Computed values

* chalcopyrite CuBSe2 [I-42d], P substituting for Cu, 1 in 8: LDA (remark: doubtful: it includes the strain energy of another functional's geometry) substitution energy 2.84 eV
* Hf5SSe8Te [Cm, no. 8], two-dimensional structure, 1 monolayer: vdW-DF2 ionization potential 5.72 eV
* LaPtAl [Pnma, no. 62], Ir replacing Pt (Ir(Pt)), 1 out of 8: r²SCAN substitution energy 0.57 eV
* Ti4CuSe8 [I-4m2, no. 119], neutral C interstitial (C(i)), 26-atom cell, chemical potentials of the pure elements: r²SCAN formation energy 2.52 eV
* MgHg3ZnTe5 [R3m, no. 160]: HSE06 calculated band gap 0.56 eV
* CaCuO2 [P4/mmm], Cd substituting for Cu, 6.25% Cd: PBEsol density of states within about 0.4 eV of the Fermi level 0.168 states/eV per atom
* (100)-oriented KScRu2O6 surface [Imm2, no. 44], film thickness 8.4 Å: PBEsol (remark: doubtful) surface energy 1.15 J/m2
* TiPt, (110)-oriented film, ≈8 Å thick, Pt → Ni substitution at the outermost Pt sites: PBEsol density of states within about 0.2 eV of the Fermi level 0.974 states/eV per atom